SOGGA run on monoclinic AgAuTa16 (C2/m, No. 12) finished: DOS within ~0.4 eV of EF = 0.870 states/eV per atom
HSE06 hybrid DFT run on trigonal Hf2O9Pb3Ta (P-3m1, No. 164) finished: DOS within ~0.4 eV of EF = 0.274 states/eV per atom
v2-sregTM run on triclinic As2PbSn4 (P1, No. 1) finished: DOS within ~0.4 eV of EF = 0.250 states/eV per atom
r2SCAN meta-GGA run on tetragonal Sn4V (I-42m, No. 121), ε_[100] = -1%, uniaxial finished: DOS within ~0.4 eV of EF = 0.399 states/eV per atom